Calculated properties

When Rb₂NaInI₄ (space group P2/m) (+0.75% isotropic strain within the (100) plane) is calculated with r²SCAN, the unit-cell edge length a is 8.602 Å, the lattice parameter b is 5.023 Å, the unit-cell edge length c is 8.778 Å, the mass density is 3.791 g/cm³, the mean nearest-neighbor separation is 3.458 Å and the minimum distance from Rb to its nearest neighbors is 3.609 Å.
We ran r²SCAN on ordered Cs₀.₅Rb₀.₅CaBi (space group P4mm) and found that its unit-cell edge length a is 5.495 Å, its unit-cell edge length c is 8.826 Å, its mass density is 4.464 g/cm³ and its mean nearest-neighbor separation is 3.461 Å.